Simulation summary

CoZn3 (No. 139); r²SCAN (remark: metallic, and in good metals electrons carry most of the heat); Pugh's ductility index (B/G): 2.21; vl: 4.92 km/s; S-wave velocity VS: 2.62 km/s; mean acoustic wave velocity: 2.92 km/s; Debye temperature: 374 K; glass limit of κ_lat: 1.0 W/mK
YCo2B2 (No. 2); r²SCAN; mean net atomic charge of Y from Bader analysis: 1.76 e; mean net atomic charge of Co from Bader analysis: -0.31 e; mean net atomic charge of B from Bader analysis: -0.57 e
Bi4SbS7 (No. 8); r2SCAN+rVV10; resistivity × MFP, worst axis: 116 ×10⁻¹⁶ Ω m²
C17H8F3N5 (No. 2); r2SCAN+rVV10; per-atom electron population of the occupied C(2p) states: 2.6; C 2p-band center vs. VBM (occupied states): -5.54 eV; per-atom electron population of the occupied H(1s) states: 0.7; H 1s-band center vs. VBM (occupied states): -6.21 eV; per-atom electron population of the occupied N(2p) states: 3.2; N 2p-band center vs. VBM (occupied states): -4.32 eV